Computed values

Formula; Space group; Functional; Shear modulus [GPa]; Young's modulus [GPa]; Poisson ratio; Density [g/cm³]; Hydrostatic bulk modulus [GPa]; Universal anisotropy index
WMoSeS₃; P6̄m2; r²SCAN+rVV10; 40.1; 97.5; 0.22; 6.73; 40.3; 5.5
Ti₅Ru₆Al; Immm; r2SCAN; 117; 301; 0.28; 8.49; 230; 0.26
HgCd₄Se₅; P3m1; r²SCAN+rVV10; 13.6; 37.6; 0.38; 6.08; 53.7; 0.24
SrMn4O8; C2/m; r²SCAN+U; 45.8; 116; 0.27; 3.99; 76.9; 3.2
PrVGe₃; P6₃/mmc; r2SCAN; 65.3; 159; 0.22; 7.00; 91.3; 0.07
Ca₂Ir₄SnGe₃; P4̄m2; r2SCAN; 42.6; 116; 0.36; 10.5; 142; 0.27
Ba₆Sr₂RhAu; Fm3̄m; r2SCAN; 9.0; 22.7; 0.27; 4.12; 16.2; 0.06
C₁₂H₁₇NO₄S; P2₁; r²SCAN+rVV10; 5.2; 13.5; 0.31; 1.44; 10.8; 2.3